Q: What does ωB97M-V/SMD//B3LYP-D4 with no outer waters give for aqueous-phase [Ag(C$_{3}$H$_{4}$N$_{2}$)(OH)] (linear, singlet, ligand bound by 1 ring N, protonated at ring N; ligand, in any protonation state: imidazole)?
A: The Wiberg bond order of the Ag–N(ring) bond is 0.28 and the WBI(Ag–OH) is 0.32.